formula & case & method & shortest Ni–Al bond [Å] & d_max(Ni–Al) [Å] & length of the shortest nickel–nickel bond [Å] & longest Ni–Ni bond length [Å] & nickel–sulfur bond distance to the adsorbate [Å] \\
\hline
bare, unpassivated (110) NiAl & surface Ni atom (bonded to 6 Al and 3 Ni, and to S of the adsorbate; 0.1 Å below the adsorbate-free surface's top heavy atom) beside intact adsorbed SO2, θ = 1.08 nm⁻² & r²SCAN+rVV10 & 2.35 & 2.69 & 2.69 & 2.78 & 2.15 \\